added Ga atom in a-Ti37Al27C36, seeded in the largest open-volume sites and relaxed, site-averaged by r²SCAN (remark: this method missed its lab check; a learned potential made the glass; an estimate, as the glass settled further at some sites; some hops don't start from their lowest state; single hops understate the barrier to diffusion) => solution energy at the easiest hop's saddle (against bulk Ga) 1.44 eV
an extra Sb atom in amorphous W2C, relaxed from the largest voids, mean over sites by r²SCAN (remark: this method missed its lab check; a learned potential made the glass; other atoms move most in some hops; an estimate, as the glass settled further at some sites; single hops understate the barrier to diffusion) => solution energy at the easiest hop's saddle (against bulk Sb) 5.11 eV
an extra Sb atom in amorphous Ru70Ta30, relaxed from the largest voids, mean over sites by r²SCAN (remark: not checked against measurements; a learned potential made the glass; other atoms move most in some hops) => solution energy at the easiest hop's saddle (against bulk Sb) 1.99 eV
an extra Pd atom in amorphous Ti42Si8N50, relaxed from the largest voids, mean over sites by PBEsol on r²SCAN geometries (remark: the same calculation in r2SCAN missed its lab check; a learned potential made the glass; an estimate, as the glass settled further at some sites; the glass settled further at some sites; single hops understate the barrier to diffusion) => solution energy at the easiest hop's saddle (against bulk Pd) 1.10 eV